formula & symmetry & case & functional & remark & result & experiment \\
\hline
Cd₅HgS₆ & P31m, No. 157 & - & r²SCAN+D3(BJ)-ATM & - & E_form -0.75 eV per atom & - \\
Sr₆SnS₈ & Fm-3m, No. 225 & lattice fixed to that of Ca₆SnS₈ & DFT-r2SCAN & - & min. optical phonon freq. at Γ (imag. as negative) 65.35 1/cm; average ε∞ 4.724; direction-averaged n(0) 2.174; birefringence Δn (ne − no) 0.000 & - \\
Sr3CuAg2As3 & R32 & at 4 GPa & PET-OMat-S (machine-learned potential) & without LO-TO splitting & highest Γ-point phonon frequency 235 1/cm & - \\
V₆PdSb & Pm-3, No. 200 & - & PBEsol+SOC & - & density of states within about 0.2 eV of the Fermi energy 1.652 states/eV per atom; largest local spin magnetic moment μ_spin 0.196 μ_B; maximum absolute m_orb over all atomic sites 0.007 μ_B & - \\
Cd2Hg2ZnTe5 & R3m & - & DFT-r2SCAN & doubtful: the gap is so narrow that the bands may be inverted & hole conductivity effective mass (directional harmonic mean) 0.080 mₑ & - \\
C₃Ge₂Si & Imm2, No. 44 & - & DFT-r2SCAN & - & calculated minimum direct band gap 2.062 eV & - \\
Zr₇Cr & Cmmm, No. 65 & lattice fixed to that of Ta₇Cr & PBEsol+DMFT & - & maximum long-time d-shell magnetic moment in the paramagnetic phase 0.480 μ_B; maximum equal-time d-shell moment 2.008 μ_B; quasiparticle mass enhancement 1.093 & - \\
SrAgIn & Imm2 & -0.75% biaxial strain in the (001) plane & DFT-r2SCAN & without LO-TO splitting & highest Γ-point phonon frequency 138 1/cm & - \\
InSnSe3 & P-31m & - & DFT (LDA) & - & average volume per atom 26.6 A^3/atom & - \\
WMo & Fd-3m, No. 227 & - & r²SCAN+SOC & doubtful & density of states within about 0.2 eV of the Fermi energy 0.432 states/eV per atom; average Fermi velocity 5.395 10⁵ m/s & - \\
ScZrGe2As2 & P4mm & - & MACE-MPA-0 (machine-learned potential) & - & min. optical phonon freq. at Γ (imag. as negative) 73.73 1/cm & - \\
Sc₃Ni₂Cd & P4/mmm, No. 123 & - & DFT-PBEsol & - & incompressibility 97 GPa & - \\
Rh₄Sb₃AsSe₄ & R3, No. 146 & - & DFT-r2SCAN & - & E_form -0.63 eV per atom & - \\
AlSb & F-43m & - & DFT-HSE06 & - & calculated minimum direct band gap 2.243 eV & smallest direct gap = 2.22 eV (zincblende) \\
SiGe₃N₄ & Pm, No. 6 & - & r²SCAN+D3(BJ) & - & average volume per atom 13.8 A^3/atom & - \\
AgCu7 & P4/mmm & - & GFN1-xTB (tight binding) & - & average volume per atom 14.6 A^3/atom & - \\